DFT results

With r2SCAN+rVV10, we obtain for the reaction N-H* + Mo(cht)(CO)3 → N-Mo(CO)3(cht·H)* (Mo(cht)(CO)3 = tricarbonyl(cycloheptatriene)molybdenum) on a-Si3N4 slab terminated by NH2 (4.3 nm⁻²) and NH (4.3 nm⁻²) (simulation cell cross-section 1.16 nm²) (remark: one patch of a glass that a learned potential made; the slab has a lower form) a d_TS(H–C) of the bond formed in the reaction of 1.34 angstrom, a d_TS(Mo–N) of the bond formed in the reaction of 2.31 angstrom, a N–H separation at the saddle point for the bond that breaks of 1.51 angstrom and a minimum possible magnitude of the transition state's imaginary frequency of 1171 cm-1.
With DD-RSH-CAM, we obtain for magnesium at a substitutional site (Mg(Si)) in c-Si (remark: this charge state isn't settled) a r_min(Mg–Si), charge state q = +1 of 2.51 angstrom, a Mg displacement from the ideal lattice site, charge state +1 of 0.11 angstrom, a r_min(Mg–Si), charge state q = 0 of 2.47 angstrom, a Mg displacement from the ideal lattice site, charge state 0 of 0.17 angstrom, a r_min(Mg–Si), charge state q = -1 of 2.47 angstrom and a Mg displacement from the ideal lattice site, charge state -1 of 0.14 angstrom.
Calculations on the gas-phase dissociative ionization e⁻ + GaMe2(NSi2H6) → GaMe2 + NSi2H6⁺ (rearranged) + 2 e⁻ with r2SCAN-D4//ωB97X-D3(BJ) (remark: not checked against measurements) yield a thermochemical onset at 0 K of 10.07 eV.
Calculations on the N_O defect in a-In-Zn-O (In/Zn = 1/5) (O site originally coordinated by two Zn (2.00, 2.11 Å) and two In (2.15, 2.21 Å), Fermi level at the CBM, relative to ½N2 and ½O2) with HISS (remark: a learned potential made the glass; not checked against measurements, and a related check on crystals missed; one site in one model) yield a formation energy of the defect in the +1 charge state of 5.57 eV and a formation energy of the defect in the -1 charge state of 4.04 eV.
With r2SCAN with HSE06 band edges + a hydrogenic model with r2SCAN's band mass, we obtain for sodium in an interstitial position (Na(i)) in zinc blende GaAs (remark: a lower state may be missing; spin-orbit coupling matters here, and is left out) an E(0/+1) - E_VBM of 1.35 eV and a donor ionization energy (0/+1) of 0.01 eV.
Calculations on dissociation of adsorbed CCCC into 2 adsorbed C2 on Rh(111) with optB88-vdW//rev-vdW-DF2 (remark: the same calculation in rev-vdW-DF2 missed its lab check) yield an intrinsic activation energy of the surface step, from the adsorbed reactant of 1.56 eV.
Calculations on an Al atom (bonded to 1 H at 1.77 Å and 4 N at 1.92 to 2.00 Å; bonded to the added H; 4.2 Å into the Al0.25Ga0.75N from the interface at the Ga face (0001) of GaN) at interstitial H (charge -1; 4.8 Å into the Al0.25Ga0.75N from the interface at the Ga face (0001) of GaN) in a stack of pseudomorphic Al0.25Ga0.75N on GaN(0001) with r2SCAN ΔSCF on HSE06 geometries (remark: atoms' shifts narrowly missed their lab check; one small model of the interface; the alloy is an ordered stand-in; the frozen core made Al's shifts 12% off in test molecules) yield an Al 2p core-level shift relative to the mean binding energy inside defect-free Al0.25Ga0.75N of -0.58 eV.
With PBE0-D3(BJ), we obtain for the gas-phase reaction LaCl3(thf) → LaCl3 + THF (thf: tetrahydrofuran) (remark: not checked against measurements) a DH_298 (bond dissociation enthalpy) of 121.5 kJ/mol and a ΔS_rxn at 298 K and 1 bar of 157 J/(mol K).
With r2SCAN+rVV10, we obtain for polar orthorhombic (Pca21) ZrO2 with La on 6.25% of the cation sites, Ti on 3.12% of the cation sites and compensating vacancies on 1.56% of the O sites (stress-free, one quasi-random Zr29La2TiO63 cell, uniform polarization reversal with oxygen crossing the cation planes, through Pbcm) an average relative displacement of anions and cations on polarization reversal of 0.715 angstrom and an effective charge per anion over the polarisation reversal path of -2.02 e.
With scalar-relativistic MP2, we obtain for an isolated pair of neutral Ne and Pt atoms (lowest electronic state found, spin-unrestricted) (remark: unlike r2SCAN's) a twice the total spin projection (2S_z) at 2 Å of 0.00.
With HSE06 on r2SCAN+rVV10 geometries, we obtain for 2H-WS2 (P63/mmc) with Ta on 12.5% of the W sites (2.3×10²¹ cm⁻³) (bulk layered crystal, periodic array of neutral dopants, at the undoped r2SCAN+rVV10 lattice, no spin-orbit coupling) (remark: not checked against measurements) an impurity scattering potential for holes (rms matrix element times cell volume) at q = 1.14 Å⁻¹ and 0.96 eV from the valence band edge of 81 eV Å³.
With PBEsol on r2SCAN+rVV10 geometries, we obtain for the 10-cation-layer free-standing (11-20) slab of hexagonal wurtzite GaN (P63mc) (under +2% biaxial strain, clean surfaces) (remark: not checked against measurements) a surface energy (mean of both faces, relative to the equally strained crystal) of 1.75 J m⁻², an energy relative to the bulk wurtzite (P63mc) phase without strain of 347.6 meV per cation, an energy of the equally strained crystal that it was cut from relative to the bulk wurtzite (P63mc) phase without strain of 23.1 meV per cation and an absolute vacuum-level difference between the two surfaces of 0.00 eV.
Calculations on interstitial Ta in wurtzite ZnO in P63mc (with the pure elements as reservoirs) with hybrid DFT (HSE06) (remark: a lower state may be missing; an unsure finite-size correction; a hybrid suits this metal reservoir poorly; not checked against measurements) yield a formation energy (E_F = E_g/2) of -1.11 eV, an equilibrium charge state for a mid-gap Fermi level of 5 e and an E_f(q = +5, E_F = E_VBM) of -7.47 eV.
Calculations on an unsupported (001) nanosheet comprising 6 cationic layers of orthorhombic Pca21-ZrO2 (27 Å² surface cell, each face with 2 O replaced at 2 F per O, polar along [001], faces identified by polarization as cut) with HSE06 on r2SCAN+rVV10 geometries (remark: not checked against measurements; the film left that phase as it relaxed, and what it became depends on the search; rough, as the bare film leaves this phase) yield a total-energy change per oxygen atom of the bare film replaced by 2 F, with uptake of HF and release of H2O (exothermic if negative) of -2.501 eV.
Calculations on C2H2* → 2 CH* on Si-terminated CoSi2(111) with harmonic transition-state theory on rev-vdW-DF2 (remark: this method missed its lab check on barriers; the saddle has no imaginary mode on a rigid slab) yield a 200 °C forward rate constant, log10(k/s⁻¹) of -8.0, a 300 °C forward rate constant, log10(k/s⁻¹) of -4.2, a 400 °C forward rate constant, log10(k/s⁻¹) of -1.6, a base-10 logarithm of the per-site reverse rate constant in s⁻¹ at 300 °C and unit coverages of 11.0 and a reactive sticking coefficient at 300 °C (log10) of -0.5.
With DFT (r2SCAN), we obtain for the Al vacancy on Li-terminated L12 Al3Li(100) (top atoms shifted to the lowest form found in the cut's own cell) (remark: not checked against measurements; this form of the face wouldn't be stable in equilibrium) an effective formation energy (stoichiometric bulk reference, 300 °C) of -0.11 eV.